First-principles data

Ba2BiVO6 [Cmc21]
functional: PBEsol
maximum longitudinal piezoelectric constant e33: 0.38 C m⁻²
d33,max: 3.9 pC/N
maximum longitudinal piezoelectric voltage coefficient: 31.6 mV m/N
maximum shear piezoelectric coefficient: 14.5 pC/N
hydrostatic piezoelectric strain constant: 6.7 pC/N
maximum electromechanical coupling coefficient k_t²: 0.9 %

YMoSbO6 [Pca21]
functional: PBEsol
maximum longitudinal piezoelectric constant e33: 1.17 C m⁻²
d33,max: 14.3 pC/N
maximum longitudinal piezoelectric voltage coefficient: 56.2 mV m/N
maximum shear piezoelectric coefficient: 25.3 pC/N
hydrostatic piezoelectric strain constant: 8.4 pC/N
maximum electromechanical coupling coefficient k_t²: 4.8 %

cubic Na3SbS4
functional: PBEsol
maximum longitudinal piezoelectric constant e33: 0.97 C m⁻²
hydrostatic piezoelectric strain constant: 0.0 pC/N
maximum electromechanical coupling coefficient k_t²: 22.1 %

Na3AsS4 [P-421c]
functional: PBEsol
maximum longitudinal piezoelectric constant e33: 0.58 C m⁻²
hydrostatic piezoelectric strain constant: 0.0 pC/N
maximum electromechanical coupling coefficient k_t²: 9.7 %
max. clamped-film piezoelectric constant e31,f: 0.91 C m⁻²

TbScTa2O8 [C2]
functional: PBEsol
maximum longitudinal piezoelectric constant e33: 1.01 C m⁻²
d33,max: 8.8 pC/N
maximum longitudinal piezoelectric voltage coefficient: 40.8 mV m/N
maximum shear piezoelectric coefficient: 22.4 pC/N
hydrostatic piezoelectric strain constant: 1.8 pC/N
maximum electromechanical coupling coefficient k_t²: 1.9 %

ordered K0.5Na0.5NbO3 [R3]
functional: PBEsol
maximum longitudinal piezoelectric constant e33: 8.80 C m⁻²
hydrostatic piezoelectric strain constant: 19.4 pC/N
maximum electromechanical coupling coefficient k_t²: 55.7 %
minimum principal piezoelectric strain coefficient for a field along the polar axis: 3.2 pC/N
highest piezoelectric coupling k² for thickness-shear vibration: 91.5 %

CaTa2O6 [Pmc21]
functional: PBEsol
maximum longitudinal piezoelectric constant e33: 3.17 C m⁻²
d33,max: 14.1 pC/N
maximum longitudinal piezoelectric voltage coefficient: 29.2 mV m/N
maximum shear piezoelectric coefficient: 32.7 pC/N
hydrostatic piezoelectric strain constant: 2.1 pC/N
maximum electromechanical coupling coefficient k_t²: 8.8 %

Li2HgBr4 [Pmn21]
functional: PBEsol
maximum longitudinal piezoelectric constant e33: 0.28 C m⁻²
d33,max: 21.0 pC/N
maximum longitudinal piezoelectric voltage coefficient: 296.1 mV m/N
maximum shear piezoelectric coefficient: 37.2 pC/N
hydrostatic piezoelectric strain constant: 2.8 pC/N
maximum electromechanical coupling coefficient k_t²: 5.9 %

Ba3Ga3NbSi2O14 [P321]
functional: PBEsol
maximum longitudinal piezoelectric constant e33: 0.48 C m⁻²
d33,max: 6.1 pC/N
maximum longitudinal piezoelectric voltage coefficient: 50.4 mV m/N
maximum shear piezoelectric coefficient: 12.2 pC/N
hydrostatic piezoelectric strain constant: 0.0 pC/N
maximum electromechanical coupling coefficient k_t²: 1.4 %

NaAlSnS4 [I-4]
functional: LDA
maximum longitudinal piezoelectric constant e33: 0.46 C m⁻²
hydrostatic piezoelectric strain constant: 0.0 pC/N
maximum electromechanical coupling coefficient k_t²: 7.4 %
highest piezoelectric coupling k² for thickness-shear vibration: 32.2 %
max. clamped-film piezoelectric constant e31,f: 1.00 C m⁻²
(e31,f²/ε)_max: 10.6 GPa

LiY3SiSe7 [P63]
functional: r2SCAN+rVV10
maximum longitudinal piezoelectric constant e33: 1.95 C m⁻²
d33,max: 91.5 pC/N
maximum longitudinal piezoelectric voltage coefficient: 250.1 mV m/N
maximum shear piezoelectric coefficient: 98.0 pC/N
hydrostatic piezoelectric strain constant: 21.9 pC/N
maximum electromechanical coupling coefficient k_t²: 28.0 %

LaZrTaO6 [P321]
functional: PBEsol
maximum longitudinal piezoelectric constant e33: 0.32 C m⁻²
hydrostatic piezoelectric strain constant: 0.0 pC/N
maximum electromechanical coupling coefficient k_t²: 0.2 %
highest piezoelectric coupling k² for thickness-shear vibration: 1.2 %
max. clamped-film piezoelectric constant e31,f: 0.79 C m⁻²
(e31,f²/ε)_max: 2.5 GPa

CsV3O6(SeO3)(TeO3) [P63]
functional: PBEsol
maximum longitudinal piezoelectric constant e33: 0.64 C m⁻²
d33,max: 8.4 pC/N
maximum longitudinal piezoelectric voltage coefficient: 72.8 mV m/N
maximum shear piezoelectric coefficient: 11.9 pC/N
hydrostatic piezoelectric strain constant: 15.1 pC/N
maximum electromechanical coupling coefficient k_t²: 6.0 %

WTeO5 [P21]
functional: r2SCAN
maximum longitudinal piezoelectric constant e33: 3.01 C m⁻²
d33,max: 114.4 pC/N
maximum longitudinal piezoelectric voltage coefficient: 152.2 mV m/N
maximum shear piezoelectric coefficient: 282.9 pC/N
maximum electromechanical coupling coefficient k_t²: 40.9 %
highest piezoelectric coupling k² for thickness-shear vibration: 82.5 %

Sr3CdZn5O9 [Cc]
functional: r2SCAN
maximum longitudinal piezoelectric constant e33: 1.46 C m⁻²
d33,max: 23.4 pC/N
maximum longitudinal piezoelectric voltage coefficient: 150.8 mV m/N
maximum shear piezoelectric coefficient: 33.4 pC/N
hydrostatic piezoelectric strain constant: 2.5 pC/N
maximum electromechanical coupling coefficient k_t²: 12.6 %

BiTiSbO6 [P312]
functional: r2SCAN
maximum longitudinal piezoelectric constant e33: 0.37 C m⁻²
d33,max: 4.5 pC/N
maximum longitudinal piezoelectric voltage coefficient: 12.6 mV m/N
maximum shear piezoelectric coefficient: 13.6 pC/N
hydrostatic piezoelectric strain constant: 0.0 pC/N
maximum electromechanical coupling coefficient k_t²: 0.1 %